Formula  System  Functional  Remark  Common logarithm of the rate coefficient in s⁻¹ for crossing the barrier from the adsorbed state at 25 °C  Common logarithm of the rate coefficient in s⁻¹ for crossing the barrier from the adsorbed state at 250 °C  Common logarithm of the rate coefficient in s⁻¹ for crossing the barrier from the adsorbed state at 600 °C
geminal-silanol-terminated α-quartz SiO₂(0001) (9.7 OH nm⁻²)  etch step (*O)2SiF(OH) + HF(g) + H2O(g) → (*O)2SiF2 + H2O(g) + H2O(g) (HF replacing OH, with H2O as the proton's relay), A_cell = 1.44 nm²  transition-state theory on HSE06-D3(BJ)//r2SCAN+rVV10 with a CCSD(T) cluster correction  r2SCAN+rVV10 missed its lab check on barriers  -5.1  2.4  6.4